Calculated properties

Crystal & Space group & Case & Functional & Remark & Result \\
\hline
InGaN2 & P3m1 & +1.5% uniaxial strain along [1-100] & DFT-LDA & without LO-TO splitting & maximum zone-center phonon frequency (no LO-TO splitting) 658 cm^-1 \\
GaAlP2 & P3m1 & +3% uniaxial strain along [0001] & MACE-MPA-0 (machine-learned potential) & - & E$_{strained}$ − E$_{unstrained}$ 9.512 meV per atom; tension-positive uniaxial stress 4.792 GPa \\
CoNi$_4$Si$_{10}$ & Immm, orthorhombic & under biaxial strain of -3% in the (100) plane & GGA-PBEsol & - & maximum first-shell bond length around nickel 2.327 angstrom; ε$_⊥$ (normal to the (100) plane) 2.676 % \\
ordered W$_{0.25}$Mo$_{0.75}$S$_2$ & Pmm2, orthorhombic & under biaxial strain of +1% in the (010) plane & rSCAN & - & reciprocal of the direction-averaged inverse hole effective mass 0.695 m_e \\